Simulation summary

[hybrid DFT (HSE06)] gallium nitride (GaN), O_N–Sn_Ga, in its lowest form at each charge (remark: the pair may not be bound; not checked against measurements): relaxation volume of the defect with charge +2, electron chemical potential at the VBM = 8.3 Å3, relaxation volume in charge state +2 with the Fermi level at the conduction band minimum = 20.5 Å3, strain derivative of the defect formation energy, dE_f/dε, for biaxial tension in the (001) plane, q = +2, EF at the VBM = -215 meV/%, rate of change of the formation energy with uniaxial-stress tensile strain along [100], q = +2, Fermi energy at the valence band edge, lowest value over orientations = -77 meV/%, max ∂E_form/∂ε for [100] uniaxial stress, tension positive, maximum taken over orientations, charge state q = +2, εF = VBM = -71 meV/%
[ωB97M-V/SMD//B3LYP-D4] the first intermediate in the aqueous cleavage of the Mo-O bond of MoO2(OH)-OMoO2OH (a cluster model of MoO3) by H3PO4, no further explicit waters, etchant at 1 mol/L, a path on which the metal first binds the new group; at this point: with the bond whole and a new group other than water on the metal: Wiberg index of the scissile Mo–O bond to the leaving group = 0.71, IAO atomic charge at the Mo centre = 1.93 e, leaving O atom charge (IAO) = -0.78 e
[RPBE on rescaled r2SCAN geometries] hafnium disilicide (HfSi2) (#63), self-supporting film (orientation (001), thickness 0.55 nm), 3 atomic layers, 300 K, current along [1-10] (remark: not checked against measurements): ballistic conductance per unit width at E − EF = -0.2 eV = 3.73 G₀/nm, ballistic conductance per unit width at E − EF = -0.1 eV = 3.80 G₀/nm, ballistic conductance per unit width at E − EF = +0.1 eV = 4.17 G₀/nm, ballistic conductance per unit width at E − EF = +0.2 eV = 3.77 G₀/nm
[RPBE] tungsten (W) (#229), ordered substitutional alloy with Sc occupying 1/16 of the W sites, neutral W15Sc cell of symmetry Pm-3m, in tension along [100], other stresses relaxed: true stress σ at a tensile strain of 15% = 26.8 GPa, true stress σ at a tensile strain of 17.5% = 26.1 GPa
[r2SCAN+rVV10 on rescaled PBEsol geometries] nickel disilicide (NiSi2), (375) facet, fluorite structure, unreconstructed, terrace ending in a whole Si-Ni-Si layer, vicinal to (111), second lowest-energy edge termination in PBEsol at midway chemical potentials, whose least coordinated atom is Si with 5 neighbours, stoichiometric (remark: not checked against measurements): surface formation energy = 1.57 J m-2
[PBEsol on HSE06 geometries] HfO2 (Pca21), Al on Hf's site next to N on O's site, charge -1, spin 1/2, on the O site with 3 Hf at a mean 2.10 Å, about C1 symmetry, nucleus: Al with 5 O at 1.92 to 2.09 Å and 1 N at 1.97 Å, part of the defect, 1.97 Å from the atom with the most spin (remark: the electron may be partly the host's own): e²qQ/h of ²⁷Al = -6.63 MHz, ∫(ρ↑ − ρ↓) dV over the atom's Voronoi cell = -0.003 electrons
[r2SCAN+rVV10//rev-vdW-DF2] adsorbed TiBr on Si–Ti-terminated C54-TiSi2(131) (lattice constants ordered a < b < c) (remark: the same calculation in rev-vdW-DF2 missed its lab check): formation energy (reference species: Ti(s), HBr(g), H2(g)) = -2.65 eV
[rev-vdW-DF2] Co3/H-Si(111), with one H on every top Si atom, lowest form found, including any reaction with the surface (remark: the same calculation in r2SCAN+rVV10 missed its lab check; an atom lies within the surface; the lowest form lies wholly beneath the top layer; it reacts with the surface, and a lower structure may well be missing): energy gain per atom on clustering of isolated adatoms (positive if clustering is favorable) = 0.57 eV